Q: What does DFT-r2SCAN give for a neutral vanadium vacancy in vanadium aluminum carbide in P6_3/mmc (removed V referred to the pure element) (remark: not checked against measurements)?
A: The defect formation enthalpy ΔHf is 3.77 eV.

Task: estimate the RPBE on rescaled r2SCAN geometries result for a neutral Al vacancy in OsAl in Pm-3m (reconstructed, with one Os atom moved from its own site to a site of Al, removed Al referred to the pure element) (remark: not checked against measurements).
Answer: defect formation enthalpy ΔHf 2.86 eV

In experiments on Ti (β (bcc), Im-3m), the vacancy formation energy is 1.55 eV.
Task: estimate the RPBE on rescaled r2SCAN geometries result for a neutral single vacancy in titanium in P6_3/mmc (remark: not checked against measurements).
Answer: defect formation enthalpy ΔHf 2.05 eV

Q: What does RPBE on rescaled r2SCAN geometries give for a neutral Al vacancy in NbAl3 in I4/mmm (the lowest of the inequivalent Al sites, removed Al referred to the pure element) (remark: not checked against measurements)?
A: The defect formation enthalpy ΔHf is 2.07 eV.

Task: estimate the r2SCAN+rVV10 on rescaled r2SCAN geometries result for a neutral Ni vacancy in dinickel silicide in Pnma (the lowest of the inequivalent Ni sites, removed Ni referred to the pure element) (remark: not checked against measurements).
Answer: defect formation enthalpy ΔHf 1.23 eV

When Rh (Fm-3m) is measured, the vacancy formation energy is 1.9 eV (from non-linear high-temperature specific heat, modulation calorimetry).
Task: estimate the PBEsol on rescaled r2SCAN geometries result for a neutral Rh vacancy in Rh in Fm-3m (remark: not checked against measurements).
Answer: defect formation enthalpy ΔHf 2.13 eV

Q: What does PBEsol on rescaled r2SCAN geometries give for a neutral N vacancy in titanium nitride in Fm-3m (removed N referred to the pure element) (remark: not checked against measurements)?
A: The defect formation enthalpy ΔHf is 2.83 eV.

Q: What does PBEsol on rescaled r2SCAN geometries give for a neutral W vacancy in ditungsten carbide in P-31m (removed W referred to the pure element) (remark: not checked against measurements)?
A: The defect formation enthalpy ΔHf is 1.87 eV.